Simulation summary

[r²SCAN+rVV10] PmTaBr8 (No. 14) (remark: 4f moments left out): net spin moment = 0.00 Bohr magnetons per atom
[DFT-r2SCAN] Cu2Hf2O5 (Immm): volumetric mass density = 8.38 g/cc, signed distance to the hull of all other phases (positive above) = 290 meV atom⁻¹, atomisation energy per atom = 6.27 eV atom⁻¹
[DFT-r2SCAN] Ba3YN3 (No. 14): volumetric mass density = 5.43 g/cc, signed distance to the hull of all other phases (positive above) = 111 meV atom⁻¹, atomisation energy per atom = 4.41 eV atom⁻¹
[r²SCAN+rVV10] Na4AlNH4 (P4/mmm): cell volume per atom = 14.3 Å³/atom
[r²SCAN+rVV10] Sr2Hf3S8 (No. 12): bulk modulus B = 59 GPa
[r²SCAN+rVV10] SiTeSe (No. 2): net spin moment = 0.00 Bohr magnetons per atom
[r²SCAN+rVV10] TeO2 (C2/c): net spin moment = 0.00 Bohr magnetons per atom
[DFT-PBEsol] orthorhombic SrRhO3: volumetric mass density = 6.07 g/cc, signed distance to the hull of all other phases (positive above) = 2 meV atom⁻¹, electronic density of states at the Fermi level N(EF) = 0.56 per eV per atom
[r²SCAN+U] VTcO4 (No. 109): volumetric mass density = 5.62 g/cc, signed distance to the hull of all other phases (positive above) = -5 meV atom⁻¹, electronic density of states at the Fermi level N(EF) = 0.05 per eV per atom
[DFT-r2SCAN] ZnWN2 (No. 194): volumetric mass density = 11.71 g/cc, signed distance to the hull of all other phases (positive above) = 35 meV atom⁻¹, atomisation energy per atom = 5.17 eV atom⁻¹
[DFT-r2SCAN] WMnB4 (No. 166): ΔHf = -0.34 eV atom⁻¹
[r²SCAN+rVV10] Sb2TeS2O14 (No. 12): elastic shear modulus = 36 GPa, modulus of elasticity = 84 GPa
[r²SCAN+DMFT at 600 K, paramagnetic] LiMg5Ni2O8 (No. 71), double counting: following, bands: r2scan, kelvin: 600: largest long-lived local moment of the paramagnet along a single axis from dynamical mean-field theory = 1.88 μ_B, maximum instantaneous local moment along a single axis (DMFT) = 1.91 μ_B
[DFT-HSE06] Zn3Fe4S9 (No. 1): theoretical band-gap energy = 1.65 eV
[DFT-r2SCAN] Sc2MoN4 (P3m1): net spin moment = 0.00 Bohr magnetons per atom
[r²SCAN+rVV10] TaCo3CuAs4 (No. 6): cell volume per atom = 13.9 Å³/atom
[DFT-r2SCAN] Ba3Sn4Ge2 (No. 164): cell volume per atom = 33.3 Å³/atom
[r²SCAN+rVV10] NaCl-type MgSe: cell volume per atom = 20.3 Å³/atom
[r²SCAN+rVV10] MgMn4Te5 (I4/mmm): bulk modulus B = 25 GPa
[DFT-r2SCAN] V2Mn4Si5 (No. 72): cell volume per atom = 12.2 Å³/atom
[r²SCAN+U] TiF2 (No. 162): ΔHf = -3.25 eV atom⁻¹
[DFT-r2SCAN] ZrTa2Zn (No. 51): net spin moment = 0.00 Bohr magnetons per atom
[r²SCAN+rVV10] ScTaO3S (No. 2): cell volume per atom = 13.5 Å³/atom
[DFT-r2SCAN] Co2RhSi (No. 62): volumetric mass density = 8.74 g/cc, signed distance to the hull of all other phases (positive above) = 44 meV atom⁻¹, atomisation energy per atom = 5.28 eV atom⁻¹, electronic density of states at the Fermi level N(EF) = 0.55 per eV per atom
[r²SCAN+rVV10] NaLiS (No. 189): cell volume per atom = 17.0 Å³/atom
[DFT-r2SCAN] Zr4TaNbN6 (No. 187): bulk modulus B = 284 GPa
[r²SCAN+rVV10] rock-salt PbSe (Fm-3m), (100) surface: surface energy per unit area = 0.38 J/m2
[DFT-HSE06] C5A3 (Ca5Al6O14): theoretical direct gap Eg^dir = 6.00 eV
[DFT-r2SCAN] Co2PdS4 (No. 74): volumetric mass density = 5.23 g/cc, signed distance to the hull of all other phases (positive above) = 66 meV atom⁻¹, atomisation energy per atom = 4.06 eV atom⁻¹, electronic density of states at the Fermi level N(EF) = 0.32 per eV per atom
[r²SCAN+rVV10] HgC6As (No. 143): volumetric mass density = 5.60 g/cc, atomisation energy per atom = 6.20 eV atom⁻¹, electronic density of states at the Fermi level N(EF) = 0.069 per eV per atom
[DFT-r2SCAN] LiAg2Cl3 (No. 164): net spin moment = 0.00 Bohr magnetons per atom
[DFT-r2SCAN] Mo9Si (P4/n): volumetric mass density = 9.69 g/cc, signed distance to the hull of all other phases (positive above) = 71 meV atom⁻¹, atomisation energy per atom = 5.59 eV atom⁻¹, electronic density of states at the Fermi level N(EF) = 0.46 per eV per atom